DFT results

crystal & symmetry & case & method & remark & result \\
\hline
reaction Mo(EtCp)* + O* → Mo* + cyclo[C(CH2CH3)(O)CHCHCHCH]* on Mo(110) & - & - & optB88-vdW//rev-vdW-DF2 & this method puts whole depositions too far uphill & surface reaction energy ΔE, each adsorbate in its own cell 1.48 eV \\
bixbyite In2O3 & Ia-3 & He migration by the interstitial mechanism, path: the lowest for long-range travel, charge 0 & r²SCAN & not checked against measurements & diffusion barrier at -1.5% volume change under isotropic (hydrostatic) strain 1.002 eV; diffusion barrier at +1.5% volume change under isotropic (hydrostatic) strain 0.924 eV; migration energy at -2% biaxial strain in the (001) plane for the most favorable orientation 0.983 eV; migration energy at +2% biaxial strain in the (001) plane for the most favorable orientation 0.876 eV; E$_{m}$ under [110] uniaxial stress at -1% strain (most favourable orientation) 0.956 eV; E$_{m}$ under [110] uniaxial stress at +1% strain (most favourable orientation) 0.934 eV \\
zinc blende AlN doped with 20.8% B on the cation sites & - & zero stress, one Al$_{38}$B$_{10}$N$_{48}$ special quasirandom structure (SQS) & GGA-PBEsol & not checked against measurements & lattice constant a 4.224 Å \\
the gas-phase dissociative electron attachment e⁻ + GaH(OtBu) → GaH + OtBu⁻ & - & - & B2GP-PLYP-D3(BJ)//ωB97X-D3(BJ) & not checked against measurements & 0 K thermochemical limit for the reaction 0.73 eV \\